K2CdPt2O6 (C2/m) was studied in r²SCAN, where its Pugh's ductility index (B/G) equals 2.21, its P-wave velocity V_P equals 4.47 km/s, its shear wave velocity equals 2.37 km/s, its average speed of sound equals 2.65 km/s, its Debye temperature T_D equals 323 K and its minimum lattice contribution to the thermal conductivity equals 0.86 W m⁻¹ K⁻¹.
Within r²SCAN, Ca2NiPt3Sb4 (P-4m2) is found to have a spectral width of the indefinite-permittivity range of 0.00 eV and a mean imaginary part of the interband dielectric function from 800 to 2500 nm of 31.
RuIr5Ga4 (P4/mmm) was studied in r²SCAN, where its reflectance dip wavelength equals 440 nm and its reflectance at the dip minimum equals 50 %.
Within r²SCAN, Y2Sc (C2/m) is found to have a net spin moment of 0.0 μ_B/atom.